DFT results

Compound	Space group	Theory	RPA stabilisation of the most favourable antiparallel state with respect to the ferromagnet [meV per magnetic atom]
SrCa3Cr4O8	Pmm2, No. 25	derived from the RPA on the spins' coupling (on r2SCAN+U's orbitals)	245